Calculated properties

Calculations on the complex formed by carbon on a lattice site and platinum on a lattice site in diamond cubic silicon (charge -1, spin 1/2, about Cs symmetry, nucleus: Si with 4 Si at 2.35 to 2.37 Å, 5.96 Å from the atom with the most spin, mean of 2 alike) with r²SCAN on HSE06 geometries (remark: the isotropic part lacks core polarization) yield a ²⁹Si Fermi contact term of -27.2 MHz and an axial spin-dipolar term b of the ²⁹Si A-tensor (A∥ = a_iso + 2b) of -2.06 MHz. Calculations on brookite-type TiO2 in which zirconium replaces 5 of the titanium atoms in 8 formula units (quasi-random site occupation (one cell), zero-stress geometry) with r²SCAN+rVV10 (remark: this method missed its lab check; these methods wrongly put other TiO2 phases below rutile; the brookite cell's phonons weren't tested) yield an energy with the rutile phase taken as zero of -17.9 meV per formula unit. Calculations on B(SiH3)Cl⁺ formation from gas-phase B(SiH3)Cl2 (e⁻ + B(SiH3)Cl2 → B(SiH3)Cl⁺ + Cl + 2e⁻) with r²SCAN-D4//ωB97X-D3(BJ) (remark: not checked against measurements) yield a thermochemical threshold at 0 K of 11.99 eV. Calculations on the aqueous cleavage of the Si-N bond of Si(OH)3-NHSi(CH3)3 (a cluster model of SiCN) by acid hydrolysis with H3O⁺ (3 further explicit waters, etchant at 1 mol/L, associative path) with PBE0-D3(BJ)/SMD//B3LYP-D4 (remark: this method missed its lab check; the change with temperature is unreliable; ωB97M-V's Si-N barriers are far below those from measured etch rates) yield a log10 of the pseudo-first-order Eyring rate constant per bond in s⁻¹ at 80 °C and 1 mol/L etchant of 5.6 and a log10 of the pseudo-first-order Eyring rate constant per bond in s⁻¹ at 160 °C and 1 mol/L etchant of 4.9. Calculations on the gas-phase dissociative ionization e⁻ + Ga(CH2SiMe3)Cl2 → Ga(CH2SiMe3)Cl⁺ + Cl + 2 e⁻ with B2GP-PLYP-D3(BJ)//ωB97X-D3(BJ) (remark: not checked against measurements) yield a thermochemical threshold at 0 K of 10.90 eV. Calculations on the gas-phase reaction ZrCp2Me2 + H2O → ZrCpMe2(OH) + CpH with r²SCAN-D4//PBE0-D3(BJ) (remark: not checked against measurements; the barrier from the reactants' complex may be much higher) yield a one-step barrier height in enthalpy at 298 K with respect to the free reactants of 76.5 kJ/mol. With B3LYP-D4/C-PCM, we obtain for the first transition state in the aqueous cleavage of the Zr-O bond of ZrF3-OZr(OH)3 (a cluster model of ZrO2) by H2O2 (keeping its O-O bond) (3 further explicit waters, etchant at 1 mol/L, a path on which the metal first binds the new group; at this point: Zr-O forms) a r(Zr–O_leaving) of 2.192 angstrom, an absolute value of the imaginary frequency of 67 cm^-1, a Zr-O distance (forming bond) of 3.330 angstrom and an angle θ between the incipient bond and the bond to the leaving group (LG) of 91 degrees. With r²SCAN-D4//ωB97X-D3(BJ), we obtain for the gas-phase dissociative ionization e⁻ + ZnCl2(NMe3) → ZnCl2 + NMe3⁺ + 2 e⁻ (remark: not checked against measurements) a thermochemical threshold at 0 K of 8.55 eV. Calculations on Hf0.5Zr0.5O2 with the monoclinic P21/c structure and 9.38% cationic substitution by Ti (σ = 0, single SQS configuration, Zr15Hf14Ti3O64) with HSE yield a mean strain-clamped static permittivity, electronic plus ionic of 20.1, a smallest principal component of the clamped static dielectric tensor of 16.0, an intermediate principal value of the clamped static dielectric tensor of 20.6 and a largest principal low-frequency dielectric constant, clamped (fixed strain) of 23.5. Calculations on the gas-phase reaction HfCpCl3 + SiF(OSiH3)3 → HfCl3F + Si(OSiH3)3(cyclo[CHCHCHCHCH]) (second reactant: a molecular model of a fluoride; surface modeled: silica) with transition-state theory with Eckart tunneling on PBE0-D3(BJ)//ωB97X-D3(BJ) (remark: not checked against measurements) yield a log10 of the high-pressure-limit rate constant (cm³ molecule⁻¹ s⁻¹) at 100 °C of -41.1, a log10 of the high-pressure-limit rate constant (cm³ molecule⁻¹ s⁻¹) at 200 °C of -36.1, a log10 of the high-pressure-limit rate constant (cm³ molecule⁻¹ s⁻¹) at 300 °C of -32.8 and a log10 of the high-pressure-limit rate constant (cm³ molecule⁻¹ s⁻¹) at 400 °C of -30.4. With DD-r²SCAN, we obtain for interstitial H next to interstitial O in InGaZnO4 in P2/m (with its cations ordered, net spin 0 μB at charge +1 and 1 μB at charge 0, in a metastable form at charge +1) (remark: a lower electronic state was found; one charge is never the lowest (negative U); one vibration describes it poorly; such barriers missed their lab check, and real ones can be far lower) a classical barrier to hole trapping by the defect in charge state 0, from configuration-coordinate curves of 0.22 eV. With HSE, we obtain for an O vacancy in amorphous In-Ga-Zn oxide (In:Ga:Zn = 1:3:6) (mean over 3 sites with 1 Ga + 2 Zn around the O site, Fermi level at the conduction band minimum, against ½O2) (remark: a learned potential made the glass; not checked against measurements; some of its traps are shallow in r2SCAN, and may ionise in a larger cell) an E_form, charge state 0 of 3.32 eV. With a collision-limit estimate on r²SCAN-D4//PBE0-D3(BJ), we obtain for the gas-phase reaction BMe3 → BMe2 + Me (remark: not checked against measurements) a log10 of an upper bound on the high-pressure rate constant in s⁻¹ at 200 °C of -25.3, a log10 of an upper bound on the high-pressure rate constant in s⁻¹ at 300 °C of -17.6 and a log10 of an upper bound on the high-pressure rate constant in s⁻¹ at 400 °C of -12.1. With r²SCAN+rVV10, we obtain for La-substituted polar orthorhombic Hf0.5Zr0.5O2 with La on 6.25% of cation sites and 1.56% of the O sites vacant to compensate it (ε = -1% (biaxial), (001) film, Hf15Zr15La2O63 SQS supercell, uniform P reversal, oxygen moving across the cation planes via a Pbcm structure) (remark: this method missed its lab check; real films switch at far lower fields) an Ec,int from the path's maximum slope, forward direction of 16.9 MV/cm and an intrinsic coercive field for backward switching, from the steepest slope of the energy path of 15.9 MV/cm. Calculations on the complex formed by a substitutional carbon impurity at the aluminum site and interstitial hydrogen in corundum (aluminum oxide) (charge +1, spin 1/2, about C1 symmetry, nucleus: O with 4 Al at 1.84 to 1.97 Å, 2.55 Å from the atom with the most spin) with HSE (remark: this charge is never the stable one) yield a p contribution to the site's PAW-sphere spin magnetisation of 0.012 electrons. With B3LYP-D4/C-PCM, we obtain for the aqueous cleavage of the Si-N bond of Si(OH)3-NHSi(OH)3 (a cluster model of silicon nitride) by water (helped by H3PO4) (3 further explicit waters, etchant at 1 mol/L, associative path) (remark: this method missed its lab check; ωB97M-V's Si-N barriers are far below those from measured etch rates) a ΔG at 25 °C from the lower to the upper of the two points defining the ωB97M-V barrier of 35.2 kJ/mol. With optB88-vdW//rev-vdW-DF2, we obtain for the reaction HCOOH* → HCO* + OH* on Rh(111) precovered with 6.0 CO per nm² (1.01 nm² cell) (remark: the same calculation in rev-vdW-DF2 missed its lab check on clean surfaces' barriers; the barrier may be too high, as the path starts above the reactants' lowest state; the clean surface's value is doubtful) a change in transition-state energy from the clean surface, with both energies relative to the gas of -0.06 eV. Calculations on a Ga atom (bonded to 4 O; 3.80 Å from the defect) at interstitial H (charge -1; as a hydroxyl; nearest metals Ga at 2.3 Å, Zn at 2.3 Å, Zn at 2.4 Å, Zn at 2.6 Å and Zn at 2.7 Å) in a-Ga-Zn-O (cation ratio Ga:Zn = 1:2) with LAK on r²SCAN geometries (remark: such values missed their lab check; a learned potential made the glass; metals trap two of the electrons, and in HSE06 such forms are almost never as stable as charge +1; includes a lasting rearrangement of the glass) yield a ⁷¹Ga quadrupolar coupling constant C_Q of 26.3 MHz. Calculations on a substitutional fluorine impurity at the antimony site in AlSb (aluminum antimonide) in F-43m with r²SCAN+rVV10 with HSE06 band edges yield an E_ZPL (hole capture, initial charge -2) of 1.06 eV, a Franck–Condon relaxation energy on hole trapping by the -2 charge state of 0.23 eV, an avg. phonon energy (h⁺ capture at q = -2) of 17 meV, a S (Huang–Rhys, lower bound) for h⁺ capture at q = -2 of 13.7, a ΔEb (classical, nonradiative hole capture, q = -2) of 0.76 eV and a luminescence band width at 300 K for capture of a hole by the defect with charge -2 of 0.26 eV. With ωB97M-V//ωB97X-D3(BJ), we obtain for Zn(NH2)2⁺ → Zn(NH2)⁺ + NH2 (gas phase) (remark: not checked against measurements) a dissociation energy at 0 K of 2.81 eV. With r²SCAN, we obtain for cleavage through a sheet of interstitial H in the (111) plane of Ge in Fd-3m (14.31 H per nm² or 2 per primitive cell of the plane, neutral cell, cut between atomic planes 2.46 Å apart, with H on the relaxed surface after cleaving) (remark: may be a surface state) an ionization potential (IP) of the highest occupied state for the H-decorated surface of 4.47 eV. With ωB97M-V/SMD//B3LYP-D4 with no outer waters, we obtain for aqueous [SbCl(OH)5]⁻ (octahedral, singlet) a HOMO energy level (E_HOMO) of -10.464 eV, an E(LUMO) (may correspond to a diffuse state) of 0.125 eV, a continuum solvation energy of -277.5 kJ/mol and a total dipole moment (COM origin) of 4.48 D. With transition-state theory on rev-vdW-DF2//r²SCAN+rVV10, we obtain for tetrakis(dimethylamido)hafnium adsorbed on OH-terminated monoclinic HfO2(-111) (2.3 terminal and 2.3 bridging OH nm⁻²) (1.31 nm² periodic slab model) (remark: not checked against measurements) a molecular desorption activation energy from the local Arrhenius slope at 250 °C of 2.23 eV, a log10 of the rate constant for non-dissociative desorption in s⁻¹ at 150 °C of -1.2, a log10 of the rate constant for non-dissociative desorption in s⁻¹ at 250 °C of 3.9, a log10 of the rate constant for non-dissociative desorption in s⁻¹ at 350 °C of 7.3 and a log10 of the rate constant for non-dissociative desorption in s⁻¹ at 450 °C of 9.7. Calculations on splitting of chemisorbed SiHF3 into adsorbed SiF3 and a hydrogen adatom on Si-terminated MoSi2(112) with the tetragonal structure with optB88-vdW//rev-vdW-DF2 (remark: not checked against measurements) yield a ΔEr (each adsorbed species calculated separately) of -1.00 eV. With PBE0-D3(BJ)//ωB97X-D3(BJ), we obtain for the POBr2 + Br⁺ + 2e⁻ channel in the electron ionization of gas-phase POBr3 (remark: not checked against measurements) a thermochemical threshold at 0 K of 14.55 eV. With harmonic transition-state theory on RPBE//rev-vdW-DF2, we obtain for the TiI4* + AlH3* ⟶ AlH3I* + TiI3* step at the Al-terminated γ-TiAl (110) slab (remark: may include the slab's own magnetism; an adsorbed state has a lower form, perhaps behind a barrier; only an estimate, as no saddle converged; further bonds break past the saddle) a log10 of the forward rate constant in s⁻¹ at 200 °C, per site at unit coverages of 11.1, a log10 of the forward rate constant in s⁻¹ at 300 °C, per site at unit coverages of 11.2 and a log10 of the forward rate constant in s⁻¹ at 400 °C, per site at unit coverages of 11.2. With transition-state theory on HSE06-D3(BJ)//r²SCAN+rVV10, we obtain for the etch step (*N)3SiF + HF(g) + H2O(g) → (*N)2SiF2 + *NH + H2O(g) (HF breaking the Si-N back bond, with H2O as the proton's relay) on a-Si3N4 (4.3 F nm⁻², 4.3 NH nm⁻²) (at the Si atom initially bonded to one F (1.58 Å) and three N (1.73, 1.77, 1.80 Å), 1.77 Å bond cleaved, 1.16 nm² surface cell) (remark: r2SCAN+rVV10 missed its lab check on barriers; its edge-sharing tetrahedra may be unusually reactive; one patch of a glass that a learned potential made; one site of one small amorphous model; the surface is metastable, as it has a lower form) a log10 of the rate constant in s⁻¹ for reaction from the adsorbed state at 25 °C of -9.1, a log10 of the rate constant in s⁻¹ for reaction from the adsorbed state at 250 °C of -0.3 and a log10 of the rate constant in s⁻¹ for reaction from the adsorbed state at 600 °C of 4.3. Calculations on an O vacancy with added H near the interface of orthorhombic Hf0.5Zr0.5O2(100) on amorphous SiO2 (0.7 Å from interface 1, on the orthorhombic Hf0.5Zr0.5O2 side) with r²SCAN (remark: one site in one model; the passivant doesn't stay bonded at the defect; includes a wider rearrangement of the stack; its depth differs with its charge; the same calculation in HSE06 missed its lab check) yield a Fermi energy, from the orthorhombic Hf0.5Zr0.5O2 VBM, at which charge states +3 and +1 are equally stable of 2.67 eV. Calculations on the step along [011] on the (100) surface of Pb in Fm-3m (unreconstructed, one layer high, from the vicinal (9 -1 1) surface with terraces 15.7 Å wide) with GGA-PBEsol (remark: rough, as it depends on the slab's thickness; such dipoles came out smaller than the few measured ones) yield an electric dipole moment of one repeat length of step (positive for work function change ΔΦ < 0) of 0.033 D. With r²SCAN, we obtain for amorphous indium gallium oxide (1:5 In:Ga) with one O replaced by N (O site, first coordination shell in the undefected structure: 3 Ga at 1.84, 1.84, 1.92 Å) (remark: a learned potential made the glass; not checked against measurements, and a related check on crystals missed; a single hole may be bound too weakly; one site in one model; includes a lasting rearrangement of the glass) a donor ionization energy (+1/0) of 0.85 eV and a charge-state transition level (+1/0) referenced to the VBM of 1.22 eV. Calculations on the reaction Ni(dmap)2(g) + 3 SiH2Cl2(g) → NiSi2(s) + CH3N(CH3)CH2C(CH3)O(g) + CH3NCH2(g) + SiCl2(g) + 3/2 C2H2(g) + 5/2 H2(g) + 4 HCl(g) + H2O(g) (dmap: 1-dimethylamino-2-propoxide) with rev-vdW-DF2 (remark: this method missed its lab check, putting depositions too far uphill) yield an electronic reaction energy ΔEr of 8.60 eV, a reaction free energy ΔG(T = 200 °C, pi = 1 bar for each gas) of 1.91 eV, a reaction free energy ΔG(T = 300 °C, pi = 1 bar for each gas) of 0.69 eV and a reaction free energy ΔG(T = 400 °C, pi = 1 bar for each gas) of -0.54 eV. Calculations on interstitial F in amorphous In-Ga-Zn-O with an In:Ga:Zn atomic ratio of 4:2:3 (q = -1, fluoride, d(F–Zn) = 2.00 Å, d(F–In) = 2.24 Å, 2.25 Å) with r²SCAN (remark: a learned potential made the glass) yield a largest harmonic vibrational wavenumber with only the defect atoms free to move of 395 cm^-1 and a Bader effective charge of that F of -0.79 e.